Crystal  Symmetry  System  Theory  Remark  Activation energy for Si-vacancy-mediated diffusion at equilibrium under Ni-rich conditions, referenced to the most stable site [eV]  Si-rich equilibrium activation enthalpy of diffusion via V_Si, with its most stable site as the zero of energy [eV]
NiSi2  Fm-3m  dissolved Sb, rich limits set by the pure elements or spontaneous vacancies, ignoring other compounds  PBEsol on r2SCAN geometries  the same calculation in r2SCAN missed its lab check; this route is in doubt  0.74  1.41